Ta7Nb5 in Immm by r2SCAN meta-GGA → colour CIELAB (L*) 72, colour CIELAB (a*) 6, colour CIELAB (b*) -4, colour CIELAB (C*) 7
CoMnS4 in P21/c by r2SCAN meta-GGA → elastic constant (C44) 73.9 GPa, elastic constant (C55) 84.6 GPa, elastic constant (C66) 88.0 GPa, elastic constant (C15) -17.2 GPa, elastic constant (C25) 6.3 GPa, elastic constant (C35) -17.6 GPa